DFT results

Within GGA-PBE, a (100) slab of ordered Si$_{0.5}$Ge$_{0.5}$ (Pmma) (slab thickness 11.9 Å, H-passivated) is found to have a film thickness t between the outermost non-hydrogen atom centers of 9.925 Å and a shortest distance between non-H atoms of 2.362 Å.
The (11-20) surface of SnGe (P63mc) (6.5 Å film, hydrogen-capped) was studied in GGA-PBEsol, where its film thickness t between the outermost non-hydrogen atom centers equals 4.234 Å and its shortest distance between non-H atoms equals 2.620 Å.
Within GGA-PBEsol, a (111) slab of alpha-Ge (slab thickness 9.9 Å, H-passivated) is found to have a film thickness t between the outermost non-hydrogen atom centers of 7.280 Å and a shortest distance between non-H atoms of 2.449 Å.
A (110) slab of c-Si (slab thickness 9.7 Å, H-passivated) was studied in GGA-PBE, where its film thickness t between the outermost non-hydrogen atom centers equals 7.697 Å and its shortest distance between non-H atoms equals 2.356 Å.
Within GGA-PBEsol, the (10-10) surface of 4H-SiC (P63mc) (5.3 Å film, hydrogen-capped) is found to have a film thickness t between the outermost non-hydrogen atom centers of 4.420 Å and a shortest distance between non-H atoms of 1.878 Å.